Simulation summary

- third transition state in the aqueous cleavage of the Si-O bond of SiF3-OSiH3 (a cluster model of SiO2) by water, no further explicit waters, etchant at 1 mol/L, associative path; at this point: Si-O breaks: B3LYP-D4/C-PCM Si-O distance (bond to the leaving group) 2.484 Å, magnitude of the imaginary frequency 49 cm-1
- the first transition state in the aqueous cleavage of the Si-O bond of Si(OH)3-OGa(OH)2(H2O) (a cluster model of a silicate of Ga) by H3PO4, 3 further explicit waters, etchant at 1 mol/L, associative path; at this point: Si-O forms: B3LYP-D4/C-PCM Si-O distance (bond to the leaving group) 1.681 Å, magnitude of the imaginary frequency 182 cm-1, Si-O distance (forming bond) 2.280 Å, angle between the forming bond and the bond to the leaving group 83 degrees
- the fourth transition state in the aqueous cleavage of the Si-O bond of Si(OH)F2-OH by water, 3 further explicit waters, in pure water, associative path; at this point: Si-O breaks: B3LYP-D4/C-PCM (remark: the vibrations don't confirm a saddle) Si-O distance (bond to the leaving group) 2.383 Å, magnitude of the imaginary frequency 15 cm-1
- first transition state in the aqueous cleavage of the Si-O bond of Si(OH)3-OH by F⁻, 6 further explicit waters, etchant at 1 mol/L, associative path; at this point: Si-F forms: B3LYP-D4/C-PCM Si-O distance (bond to the leaving group) 1.654 Å, magnitude of the imaginary frequency 181 cm-1, Si-F distance (forming bond) 2.228 Å, angle between the forming bond and the bond to the leaving group 80 degrees
- the gas-phase protolysis SiHI2OCH3 + CH3OH → SiI2(OCH3)2 + H2: ωB97X-D3(BJ) Si-O distance (new bond in the first product) 1.61 Å, Si-O Mayer bond order (new bond in the first product) 1.31, Hirshfeld charge on the Si in the first product 0.38 e, H-H distance (new bond in the second product) 0.76 Å, H-H Mayer bond order (new bond in the second product) 1.00
- first transition state in the aqueous cleavage of the Si-O bond of Si(OH)2F-OH by two HF, 3 further explicit waters, etchant at 1 mol/L, its parts already together, associative path; at this point: Si-F forms and 4 H transfers: B3LYP-D4/C-PCM Si-O distance (bond to the leaving group) 1.646 Å, magnitude of the imaginary frequency 229 cm-1, Si-F distance (forming bond) 2.181 Å, angle between the forming bond and the bond to the leaving group 82 degrees
- first transition state for wet HF2⁻ cleavage of the Si-O bond in Si(CH3)(OH)2-OSiH3, a low-k organosilicate cluster model, in water, 1 further explicit water, etchant at 1 mol/L, associative path; at this point: Si-F forms: B3LYP-D4/C-PCM Si-O distance (bond to the leaving group) 1.700 Å, magnitude of the imaginary frequency 125 cm-1, Si-F distance (forming bond) 2.136 Å, angle between the forming bond and the bond to the leaving group 175 degrees